{"compound": "SrRuO3", "space_group": "Imma", "method": "vdW-DF-C09", "magnetization M [Bohr magnetons per atom]": 0.4, "expt.": "SrRuO3 (Pnma): saturation moment per atom 0.32 μB"}
{"compound": "Nb2WCo5Ni4", "space_group": "Pmm2", "method": "v2-sregTM", "magnetization M [Bohr magnetons per atom]": 0.1}
{"compound": "AgCoF4", "space_group": "Cmmm", "method": "LDA", "magnetization M [Bohr magnetons per atom]": 0.0}
{"compound": "Fe2InSi", "space_group": "P4/mmm", "system": "spins ferromagnetic", "method": "TM", "magnetization M [Bohr magnetons per atom]": 0.4}
{"compound": "hcp Ni", "space_group": "P63/mmc", "system": "-1.5% uniaxial strain along [0001]", "method": "r2SCAN", "magnetization M [Bohr magnetons per atom]": 0.7, "expt.": "unstrained Ni (Fm-3m): saturation moment per atom 0.6 μB (bulk)"}
{"compound": "Ru6Cu2IrCo6", "space_group": "Cm", "system": "-1.6% uniaxial strain along [001]", "method": "r2SCAN", "remark": "not the ground state; doubtful: two programs disagree under PBEsol", "magnetization M [Bohr magnetons per atom]": 1.1}
{"compound": "FeZn6", "space_group": "Fm-3m", "system": "+3% biaxial strain in the (111) plane, other dimensions held", "method": "r2SCAN", "magnetization M [Bohr magnetons per atom]": 0.2}
{"compound": "RuBi2AlO6", "space_group": "R-3", "method": "r2SCAN", "magnetization M [Bohr magnetons per atom]": 0.1}
{"compound": "SrMoFeP2", "space_group": "I-4m2", "system": "spins up-up-down", "method": "r2SCAN", "magnetization M [Bohr magnetons per atom]": 0.2}
{"compound": "CaCu3SiGe3O12", "space_group": "R-3", "method": "HSE06", "magnetization M [Bohr magnetons per atom]": 0.1}
{"compound": "VNi", "space_group": "Pm-3m", "method": "HSE06", "magnetization M [Bohr magnetons per atom]": 1.5}
{"compound": "LuMnOTe2", "space_group": "C2/m", "method": "PBEsol+SOC", "magnetization M [Bohr magnetons per atom]": 0.8}
{"compound": "manganese monogermanide", "space_group": "Pm-3m", "method": "r2SCAN+SOC", "magnetization M [Bohr magnetons per atom]": 2.0, "expt.": "MnGe (B20, P213): saturation moment per atom 0.95 μB (in a saturating field, 5 K, approximate; field-induced technical saturation above about 13 T, helimagnet, magnetization curves)"}
{"compound": "Ni3SbI3", "space_group": "Pm", "system": "on the lattice of Zn3SbI3", "method": "HSE12", "remark": "doubtful", "magnetization M [Bohr magnetons per atom]": 0.1}
{"compound": "LiFeBr2I2", "space_group": "C2", "system": "+1.5% biaxial strain in the (001) plane", "method": "HSE06", "magnetization M [Bohr magnetons per atom]": 0.0}
{"compound": "Co4AgAl5", "space_group": "P4/mmm", "method": "LDA", "magnetization M [Bohr magnetons per atom]": 0.0}
{"compound": "murdochite-type Mg6MnO8", "system": "+0.5% uniaxial strain along [001]", "method": "PBEsol+SOC", "magnetization M [Bohr magnetons per atom]": 0.2}
{"compound": "Fe2PtAl3", "space_group": "P4/mmm", "system": "-1% uniaxial strain along [100]", "method": "LDA", "magnetization M [Bohr magnetons per atom]": 0.1}
{"compound": "Ti2CoAu", "space_group": "P4/mmm", "method": "LDA", "magnetization M [Bohr magnetons per atom]": 0.0}
{"compound": "L21 NbCo2Al", "system": "-1.5% uniaxial strain along [001], other dimensions held", "method": "PBEsol", "magnetization M [Bohr magnetons per atom]": 0.5, "expt.": "unstrained NbCo2Al (Fm-3m): saturation moment per atom 0.338 μB (at 4.2 or 5 K)"}
{"compound": "IrIn2BiO8", "space_group": "Cmmm", "system": "+0.8% biaxial strain in the (001) plane", "method": "vdW-DF2", "magnetization M [Bohr magnetons per atom]": 0.1}
{"compound": "Sr2NiO4", "space_group": "I4/mmm", "system": "spins ferromagnetic", "method": "v2-sregTM", "magnetization M [Bohr magnetons per atom]": 0.1}
{"compound": "Co7Ag", "space_group": "Fmm2", "system": "+3% biaxial strain in the (001) plane", "method": "r2SCAN-L", "magnetization M [Bohr magnetons per atom]": 1.5}
{"compound": "C6H6Cl6FeO9Ru2", "space_group": "P-1", "system": "at 1.5 GPa", "method": "DD-RSH-CAM", "magnetization M [Bohr magnetons per atom]": 0.1}
{"compound": "WFeRu6", "space_group": "P4/mmm", "system": "+1.12% shear strain between [001] and [110]", "method": "PBEsol", "remark": "not the ground state", "magnetization M [Bohr magnetons per atom]": 0.0}
{"compound": "Fe3As2O8", "space_group": "P-1", "system": "+1% biaxial strain in the (001) plane", "method": "r2SCAN+rVV10", "magnetization M [Bohr magnetons per atom]": 0.9}
{"compound": "Co2ScO6", "space_group": "P-31m", "method": "HSE06", "magnetization M [Bohr magnetons per atom]": 0.3}
{"compound": "Ni3Au", "space_group": "P63/mmc", "method": "LDA (VWN)", "magnetization M [Bohr magnetons per atom]": 0.4, "expt.": "Ni0.75Au0.25 (alloy, Fm-3m): saturation moment per atom 0.32 μB (quenched solid solution, from saturation magnetisation extrapolated to 0 K)"}
{"compound": "Ca2MgRhO6", "space_group": "R-3", "method": "PBEsol", "remark": "not the ground state", "magnetization M [Bohr magnetons per atom]": 0.0}
{"compound": "B2 MnRh", "method": "PBEsol", "magnetization M [Bohr magnetons per atom]": 2.0}
{"compound": "Li2MnBr5", "space_group": "Cm", "method": "HSE06", "magnetization M [Bohr magnetons per atom]": 0.0}
{"compound": "CrWB4", "space_group": "P6/mmm", "method": "LDA", "magnetization M [Bohr magnetons per atom]": 0.2}